Calculated properties

low-density a-InGaZnO$_4$ model with ρ = 5.53 g·cm⁻³, Zn atom (bonded to 4 O; 3.87 Å from the defect) at interstitial H (charge -1; as H on metal; nearest metals In at 1.7 Å, Zn at 2.7 Å, In at 2.7 Å, Zn at 3.9 Å and Ga at 3.9 Å)
functional: LAK on r2SCAN geometries
remark: such values missed their lab check; a learned potential made the glass; usually not the lowest form at this charge; includes a lasting rearrangement of the glass; the sign means little, as η is near 1
QCC C_Q for Zn-67: -15.6 MHz